Simulation summary

[rev-vdW-DF2] Be2B3C2N7 (P1): crystal density = 3.38 g/cm³, signed distance to the hull of all other phases (positive above) = 82 meV atom⁻¹
[r2SCAN] chalcopyrite copper gallium sulfide: crystal density = 4.41 g/cm³, signed distance to the hull of all other phases (positive above) = -68 meV atom⁻¹, E_coh = 3.87 eV atom⁻¹ [measured: density = 4.45 g/cm³ (single crystal)]